Calculations on SbB$_{5}$P$_{6}$ (space group Cm) with DFT (PBE) yield a mean distance from the Sb site to its 4 nearest neighbours of 2.739 Å. Calculations on Sb2AsPO8 (space group C2) with DFT (PBE) yield a mean distance from the Sb site to its 4 nearest neighbours of 2.131 Å. Calculations on RuSb4 (space group P21/c) with r2SCAN meta-GGA yield a mean distance from the Sb site to its 4 nearest neighbours of 2.802 Å. Calculations on Sb$_{3}$AlPAs$_{3}$ (space group Pm) with DFT (PBEsol) yield a mean distance from the Sb site to its 4 nearest neighbours of 2.772 Å. With DFT (PBEsol), we obtain for ordered In$_{0.8}$Al$_{0.2}$Sb (space group Cm) a mean distance from the Sb site to its 4 nearest neighbours of 2.793 Å. With DFT (PBEsol), we obtain for ordered Ga$_{0.75}$Al$_{0.25}$Sb$_{0.5}$As$_{0.5}$ (space group Cm) a mean distance from the Sb site to its 4 nearest neighbours of 2.606 Å. Calculations on B$_{2}$NSb (space group Cm) with DFT (PBE) yield a mean distance from the Sb site to its 4 nearest neighbours of 2.383 Å. Calculations on ordered Ga$_{0.5}$Al$_{0.5}$Sb$_{0.75}$As$_{0.25}$ (space group Cm) with DFT (PBE) yield a mean distance from the Sb site to its 4 nearest neighbours of 2.674 Å. Calculations on Ga$_{7}$SbAs$_{8}$ (space group Pm) with r2SCAN meta-GGA yield a mean distance from the Sb site to its 4 nearest neighbours of 2.781 Å. Calculations on In$_{2}$GaSb$_{3}$ (space group Cm) with DFT (PBE) yield a mean distance from the Sb site to its 4 nearest neighbours of 2.815 Å. With r2SCAN meta-GGA, we obtain for In2Al4Sb3As3 (space group Cm) a mean distance from the Sb site to its 4 nearest neighbours of 2.711 Å. Calculations on antimony telluroiodide (space group P2$_{1}$/c) with r²SCAN+D3(BJ) yield a mean distance from the Sb site to its 4 nearest neighbours of 3.013 Å. Calculations on ordered In$_{0.75}$Al$_{0.25}$Sb (space group Pm) with r2SCAN meta-GGA yield a mean distance from the Sb site to its 4 nearest neighbours of 2.798 Å. Calculations on ordered Ga$_{1.5}$Al$_{0.5}$NSb (space group Cm) with DFT (PBEsol) yield a mean distance from the Sb site to its 4 nearest neighbours of 2.628 Å. Calculations on Sb$_{2}$GaN$_{3}$ (space group Cm) with DFT (PBEsol) yield a mean distance from the Sb site to its 4 nearest neighbours of 2.333 Å. Calculations on SbGa$_{3}$N$_{4}$ (space group Pm) with DFT (PBE) yield a mean distance from the Sb site to its 4 nearest neighbours of 2.267 Å.